First-principles data

amorphous InGaZnO4, O atom (bonded to 1 Ga and 2 Zn; 3.61 Å from the defect) at an O vacancy (charge +2; the missing O was bonded to 1 In, 1 Ga and 1 Zn; nearest metals Zn at 2.3 Å, In at 2.6 Å, Ga at 2.7 Å, Zn at 3.2 Å and In at 3.4 Å) / HSE06 on r²SCAN geometries (remark: such values missed their lab check; a learned potential made the glass) / ¹⁷O quadrupolar coupling constant C_Q: 5.57 MHz